cubic Y2O3 [Ia-3], Ge on Y's site next to interstitial O, charge 0, spin 1/2, on the Y site with 6 O at a mean 2.28 Å, about C1 symmetry, nucleus: Ge with 4 O at 1.75 to 1.81 Å, part of the defect, 3.83 Å from the atom with the most spin by HSE06 (remark: this charge is never the stable one; the isotropic part lacks core polarization) → ⁷³Ge Fermi contact hyperfine interaction -14.8 MHz, anisotropic ⁷³Ge hyperfine coupling constant b (A∥ = a + 2b) -1.31 MHz
rutile GeO2, point defect Cr(Ge), charge +1, spin 1/2, about D2h symmetry, nucleus: Ge with 6 O at 1.86 to 1.92 Å, 3.44 Å from the atom with the most spin, mean of 4 alike by r2SCAN on HSE06 geometries (remark: the isotropic part lacks core polarization) → ⁷³Ge Fermi contact hyperfine interaction -2.05 MHz, anisotropic ⁷³Ge hyperfine coupling constant b (A∥ = a + 2b) -0.12 MHz
Ge-I, point defect Zn(i), at the measured lattice, charge +1, spin 1/2, about Td symmetry, nucleus: Ge with 4 Ge at 2.44 to 2.45 Å, 5.02 Å from the atom with the most spin, mean of 4 alike by HSE06 (remark: probably depends on the cell's size; the isotropic part lacks core polarization) → ⁷³Ge Fermi contact hyperfine interaction -34.1 MHz, anisotropic ⁷³Ge hyperfine coupling constant b (A∥ = a + 2b) -2.84 MHz
zinc-blende Si0.5Ge0.5, point defect Ni(Si), an ordered alloy, charge +1, spin 1/2, about C3v symmetry, nucleus: Ge with 1 Ni at 2.34 Å and 3 Si at 2.39 to 2.43 Å, 2.34 Å from the atom with the most spin, mean of 3 alike by DD-PBE0 on HSE06 geometries (remark: sensitive to the k-mesh; rough, as it's sensitive to the k-mesh; the isotropic part lacks core polarization) → ⁷³Ge Fermi contact hyperfine interaction -5.39 MHz, anisotropic ⁷³Ge hyperfine coupling constant b (A∥ = a + 2b) -1.38 MHz
α-Al2O3 [R-3c], Ge on Al's site next to Zn on Al's site, charge -1, spin 1/2, about C3 symmetry, nucleus: Ge with 6 O at 1.99 to 2.07 Å, part of the defect and with the most spin by DD-PBE0 on HSE06 geometries (remark: this charge is never the stable one; the isotropic part lacks core polarization) → ⁷³Ge Fermi contact hyperfine interaction -1612 MHz, anisotropic ⁷³Ge hyperfine coupling constant b (A∥ = a + 2b) -3.54 MHz